DFT results

Mg<sub>2</sub>HfZrO<sub>6</sub> [I4/m, #87] by SevenNet-0 (machine-learned potential) => atomic volume 13 Å³ per atom